Calculated properties

According to HSE06, Ge8Sn4SeSTe10 [Cm] (remark: doubtful: it includes the strain energy of another functional's geometry) has a mixing enthalpy with respect to P3m1 Ge₄Sn₂SeTe₅ and P3m1 Ge₄Sn₂STe₅ of -0.166 meV atom⁻¹.